Simulation summary

With r²SCAN molecular dynamics, we obtain for the recoil ejection of Cl from the surface of aminated monoclinic HfO2(001), with 3.8 bridging NH2 and 3.8 bridging OH per nm², then modified (added HCl: 5.7 per nm²) (kick along the outward normal to the Cl atom, which has no covalent bonds to the surface and lies 0.08 Å below the highest atom, 1.06 nm² cell at 0 K) (remark: not checked against measurements; it's so stretched that it may come apart) an outward kinetic energy left to the Cl(NH4) once it has escaped (estimated after a recoil of 6.182 eV) of 2.51 eV, an outward kinetic energy left to the Cl(NH4) once it has escaped (estimated after a recoil of 6.522 eV) of 2.65 eV and an outward kinetic energy left to the Cl(NH4) once it has escaped (estimated after a recoil of 6.881 eV) of 2.68 eV.